Computed values

Formula; Space group; System; Method; Result; experiment
Bi2Te3 (bismuth telluride); R-3m, #166; two-dimensional crystal, 1 layer; HSE06; theoretical E_g^dir 1.803 eV; bulk Bi2Te3 (R-3m): smallest direct gap = 0.18 eV
ordered Hf0.5Ti0.5O2; P2/c, #13; -; PBE; "unit-cell parameter a 5.502 Å; unit-cell edge length b 5.512 Å; cell parameter along the c axis 5.799 Å; calculated density 6.215 g/cm³; mean nearest-neighbour (NN) spacing 1.962 Å; interaxial angle β in the conventional cell 118.1 degrees"; Hf0.5Ti0.5O2 (Pbcn): density = 7.21 g/cm³
TaVTi2O8; Immm, #71; -; PBE; E_form -2.83 eV atom⁻¹; -
W4Se5Te3; Cm; P substituting for Se (site 4 of 5), 1 in 10; PBE+D3(BJ); "unit-cell parameter a 26.66 Å; unit-cell edge length b 3.366 Å; cell parameter along the c axis 5.803 Å; average distance from the impurity site to the 3 nearest atoms 2.412 Å; atomic volume change ΔΩ/Ω_0 -1.277 %"; -